First-principles data

Crystal	Symmetry	Case	Method	Remark	Result
C6H8N10O10	P-1, triclinic	+1% equibiaxial strain in (001)	DD-PBE0	-	computed minimum direct band gap 5.143 eV
Ir8Ge	I4/mmm	-	DFT (r2SCAN)	-	density of states within about 0.2 eV of the Fermi energy 1.163 states/eV per atom
VFeAs2	Pmc21, orthorhombic	AFM ↑↑↓↓	DFT (r2SCAN)	-	computed band gap E_g 0.00 eV
BiTaO4	I41/amd, tetragonal	-	hybrid DFT (HSE06)	-	ΔH_f -2.13 eV per atom
Sc2S3	Fddd, orthorhombic	under uniaxial strain of +1.6% in the [001] direction, other dimensions fixed	DFT-PBEsol	doubtful	electron effective mass 0.43 m0
CdHg5S2Se4	P1	-	revM11	-	computed minimum direct band gap 4.396 eV
Ni2CuSn4	R-3m, rhombohedral	+2% equibiaxial strain in (0001)	DFT (r2SCAN)	-	a-axis length 4.263 Å; unit cell dimension c 25.56 Å; density 8.121 g/cm³; nearest-neighbor distance averaged over all atoms 2.585 Å; min. Cu–1NN distance 2.473 Å; maximum first-shell bond length around copper 2.788 Å
CrNi2Sn	Pm-3m, cubic	-	DFT-PBEsol	not the ground state	density 8.937 g/cm³; nearest-neighbor distance averaged over all atoms 2.474 Å; a-axis length 5.982 Å; average distance from the Sn site to its 8 nearest neighbors 2.718 Å
Si5Se5S	Cm, monoclinic	-	PET-OMAD-S (machine-learned potential)	-	frequency of the lowest Γ-point optical mode (negative values denote imaginary frequencies) 92.85 cm⁻¹
beta-Li3N	-	[11-20]–[1-100] shear strain: +3%	hybrid DFT (HSE06)	-	electron effective mass 0.35 m0
Y4CuSeS2	P2/m, monoclinic	-	DFT (r2SCAN)	-	a-axis length 6.944 Å; cell parameter along the b axis 3.913 Å; unit cell dimension c 6.960 Å; density 5.213 g/cm³; nearest-neighbor distance averaged over all atoms 2.794 Å; conventional unit-cell parameter β 108.7 °
Y3ScO6	R-3	+2.25% biaxial strain in the (10-10) plane	DFT (r2SCAN)	-	electron effective mass 0.57 m0